Calculated properties

HSE06 run on IrGa2O6, (010) film, about 10 Å thick (on the ordered crystal's own axes), with Se for the outermost O finished: density of states N(E) averaged over approximately EF ± 0.2 eV = 0.158 states/eV per atom, spin polarization around the Fermi energy = -44.86 %, largest on-site spin moment = 0.528 Bohr magnetons
PBEsol run on CaPd2Sn, (001) film, about 11 Å thick (on the ordered crystal's own axes), with Sr for the outermost Ca finished: mean NN distance = 2.759 Å, vertical distance between the top and bottom atoms = 8.972 Å, distance from a substituted site to the nearest host atom in the film = 2.988 Å
PET-OMat-S (machine-learned potential) run on SbAs3Ag4Se8 in R-3m finished: Voigt–Reuss–Hill shear modulus = 19.92 GPa, aggregate Young's modulus Y (VRH) = 53.88 GPa, C11 = 100.5 GPa, C12 = 45.05 GPa, C13 = 46.65 GPa, C33 = 74.35 GPa
HISS run on La2CoPtGe4 in Amm2, (010) slab, 10.7 Å thick finished: workfunction = 3.85 eV
MS0 run on Pd3Au4 in Immm, (010) slab, 9.8 Å thick (remark: doubtful: it includes the strain energy of another functional's geometry) finished: E_surf = 1.53 J m⁻²
PET-OMat-S (machine-learned potential) run on InAlSe3 in Cc finished: Debye temperature from elastic constants = 191.1 K
MACE-MPA-0 (machine-learned potential) run on NaCl-type NpTe, (110) slab, 12.9 Å thick finished: E_surf = 0.80 J m⁻²
r2SCAN run on Rb4AuBr3 in Cmmm, neutral Rb vacancy (next to 1 Au and 5 Br), 32-atom cell finished: total spin moment ms of the cell = 1 Bohr magnetons, largest on-site spin moment = 0.311 Bohr magnetons
PBEsol run on WMo3P6As2 in Cm, point defect Mo_P^{×} (site 3 of 6), supercell of 36 atoms finished: density of states N(E) averaged over approximately EF ± 0.4 eV = 0.265 states/eV per atom
MS-B86bl run on Ag5Al7 in Pm, point defect v_Al^{×} (site 1 of 5), 24-atom supercell, Al-rich conditions (remark: doubtful: it includes the strain energy of another functional's geometry) finished: defect formation enthalpy ΔHf = 0.73 eV
TM run on rhombohedral LaAlO3, point defect Ta_La, on 1 of 8 sublattice sites (remark: doubtful: it includes the strain energy of another functional's geometry) finished: substitutional energy = 7.79 eV
r2SCAN run on AuSnBi in P3m1, point defect Li_Sn, on 1 of 9 sublattice sites (remark: doubtful) finished: substitutional energy = -0.47 eV
r2SCAN run on Pb3SSeTe in C2/m finished: formation energy from the elements = -0.61 eV atom⁻¹
r2SCAN run on Mg2Pt9Ni in P4/mmm, point defect Pt_Mg^{×}, supercell of 48 atoms (remark: doubtful) finished: total spin moment ms of the cell = 4.688 Bohr magnetons
r2SCAN run on Zr6Fe7 in R-3m, (10-11) surface, 8.5 Å film finished: calculated VBM–CBM gap = 0.00 eV
PBEsol+SOC run on Fe2Pd6Ag, (001) film, around 8 Å in thickness, indices relative to the ordered structure's axes, outermost Fe exchanged for Ni finished: workfunction = 4.85 eV
r²SCAN+SOC run on BaAg3In in I4mm, (100) surface, 10.0 Å film (remark: doubtful: it includes the strain energy of another functional's geometry) finished: E_surf = 0.67 J m⁻²
PBEsol run on Nb5Mo4Ru in P4/mmm finished: density of states N(E) averaged over approximately EF ± 0.2 eV = 0.576 states/eV per atom, Voigt–Reuss–Hill shear modulus = 89.90 GPa, aggregate Young's modulus Y (VRH) = 239.3 GPa, C11 = 405.3 GPa, C12 = 156.5 GPa, C13 = 147.0 GPa
HISS run on Sc2Zn2O5 in P-3m1, (10-10) slab, 5.5 Å thick finished: calculated Eg^dir = 4.523 eV
PBEsol run on Al2AsSb in R-3m finished: formation energy from the elements = -0.11 eV atom⁻¹
r2SCAN run on Cd5ZnS4TeSe in Pm finished: harmonic mean of the directional hole effective masses = 0.380 m_0, formation energy referenced to the Pmm2 phases of Cd5ZnS4Se2 and Cd5ZnS4Te2 = 0.837 meV atom⁻¹
PBEsol+DMFT run on Mg2InCr3S8 in R-3m, point defect P_S (next to 3 Cr and 1 Mg), on 1 of 16 sublattice sites (remark: not the ground state) finished: largest persistent d-electron local moment in the paramagnet = 3.160 Bohr magnetons, maximum equal-time d-shell moment = 3.366 Bohr magnetons
PET-OMat-S+D3(BJ) (machine-learned potential) run on In4Ga4SiP5Sb2 in Cm, near configuration finished: pair interaction energy (negative = attractive) = -0.324 eV
PET-OMAD-S (machine-learned potential) run on IrAl2 in P-62m (remark: without LO-TO splitting) finished: highest Γ-point phonon frequency = 426 cm⁻¹